Computed values

[transition-state theory on r2SCAN+rVV10] aminated m-HfO2(001) slab carrying bridge-bonded NH2 (3.8 nm⁻²) and bridge-bonded OH (3.8 nm⁻²), reaction Ru(tmm)(CO)3 → Ru(tmm)(CO)2* + CO (Ru(tmm)(CO)3 = tricarbonyl(trimethylenemethane)ruthenium), 1.06 nm² cell, gas at 10 Pa (remark: this method missed its lab check on sticking probabilities; a lower path may exist; a lower, reacted state exists; the slab has a lower form): Ea(from adsorbed state, 250 °C) in the Arrhenius rate law = 1.64 eV, log10 of the attempt frequency for reaction from the adsorbed state in s⁻¹ at 250 °C = 13.7, log10 of the rate constant from the adsorbed state in s⁻¹ at 250 °C = -2.1, common logarithm of the rate coefficient for the reverse process (per second) at 250 °C = 8.6, log10 of the reactive uptake coefficient at 250 °C = -13.9